r2SCAN+rVV10 run on hydroxylated monoclinic ZrO2(-111) facet bearing 4.5 bridging OH groups per square nanometer, reaction O-H* + Ru(tmm)(CO)3 → O-Ru(CO)3(tmm·H)* (Ru(tmm)(CO)3 = tricarbonyl(trimethylenemethane)ruthenium) at a full inhibitor layer of 3-hexyne (bound by hexyne + H* → C6H11*; 3.0 per nm²), slab cell with a surface area of 1.33 nm² finished: Bader atomic charge of the O atom taking part in the reaction, at the transition state = -1.18 e, Bader atomic charge of the H atom taking part in the reaction, at the transition state = 0.45 e, Bader atomic charge of the Ru atom taking part in the reaction, at the transition state = 1.07 e, Bader atomic charge of the C atom taking part in the reaction, at the transition state = -0.19 e
r2SCAN ΔSCF run on amorphous Al2O3 between Mo(110) electrodes with 6.2 more O per nm², O atom (bonded to 1 Si at 1.63 Å and 2 Al at 1.78 to 2.00 Å; bonded to the added Si; 3.3 Å into the amorphous Al2O3 from the electrode's outer plane) at Si on Al's site (2.9 Å into the amorphous Al2O3 from the electrode's outer plane) in a stack (remark: atoms' shifts narrowly missed their lab check; one small model of the interface; the stack has a lower, rebuilt form; includes a wider rearrangement of the stack; the oxide's binding energies are probably too high) finished: O 1s XPS peak position in binding energy (E_F = 0, calibrated to one measured peak) = 533.31 eV
DFT-r2SCAN run on AlSb [F-43m], coherent twin boundary on (111), a rotation twin, under 3% compressive strain along the plane's normal, counting the work against that constant stress, repeated every 34 Å (remark: not checked against measurements) finished: computed E_g without the fault = 1.233 eV
HSE06 on r2SCAN geometries run on low-density a-InGaZnO4 (ρ = 5.24 g/cm³), Zn atom (bonded to 4 O at 1.91 to 2.22 Å), no defects, quench #3 (remark: such values missed their lab check; a learned potential made the glass; the sign means little, as η is near 1) finished: ⁶⁷Zn quadrupole coupling constant (C_Q) = 32.3 MHz